Crystal & System & Method & Remark & Orders of magnitude in uptake-rate ratio, Cu(111) over hydroxylated Si3N4, at 250 °C & Orders of magnitude in uptake-rate ratio, Cu(111) over hydroxylated Si3N4, at 350 °C \\
\hline
bare Cu(111) vs. β-Si3N4(0001) (6.0 nm⁻² OH, 6.0 nm⁻² NH) & initial uptake of HfI4 with no inhibitor, 10 Pa precursor partial pressure & transition-state theory on r2SCAN+rVV10 (no better than guessing on published processes) & this method missed its lab check on sticking probabilities; first steps on ideal surfaces, not a film's selectivity; the slab has a lower form; this approach missed its lab check on selectivity; uptake on Cu(111) may be too high; uptake on hydroxylated Si3N4 may be too low & 5.6 & 5.5 \\